Calculated properties

When a regular Si-O bond near the interface of Si4O5N2 on Si(001) (1.4 Å into the amorphous Si4O5N2 from interface 1, total charge 0, reaction: among the atoms of Si-O + H2, a step that breaks H-H and forms Si-H and O-H) is calculated with r2SCAN + harmonic transition-state theory (remark: one path at one site in one model; a more direct path may be much lower; only H's modes are counted; no tunnelling; not checked against measurements), the deuterium kinetic isotope effect (k_H/k_D) on the forward rate constant at 125 °C is 1.3 and the deuterium kinetic isotope effect (k_H/k_D) on the forward rate constant at 400 °C is 1.6. When a regular Si-N bond near the nitrided SiO2/4H-SiC interface on the polar faces (1.2 Å into the 4H-SiC from interface 2, the C face, (000-1), of 4H-SiC against nitrided SiO2, total charge 0, reaction: Si-N + H2 → Si-H + H-N) is calculated with r2SCAN + harmonic transition-state theory (remark: one path at one site in one model; only H's modes are counted; no tunnelling; not checked against measurements), the deuterium kinetic isotope effect (k_H/k_D) on the forward rate constant at 125 °C is 1.6, the deuterium kinetic isotope effect (k_H/k_D) on the forward rate constant at 400 °C is 1.8, the reverse-rate isotope ratio, H over D, at T = 125 °C is 4.2 and the reverse-rate isotope ratio, H over D, at T = 400 °C is 2.5.